Calculated properties

Compound  Space group  Method  Result
BaPtSn  P2₁3  r²SCAN  bulk modulus B 57 GPa
Al₁₁Cu₁₂S₁₂Te₁₂Tl  P1  B3LYP  calculated energy band gap 1.26 eV
B₃O₆Ti  P6₃cm  r²SCAN  maximum local magnetic moment 0.43 μB; μ_0M_s 0.00 T; FM stabilisation energy against the most favourable competing order -52 meV per magnetic atom
LiMgNaSbSe₄Tl(101̄0) surface  P6₃mc  r²SCAN  surface energy per unit area 0.36 J m⁻²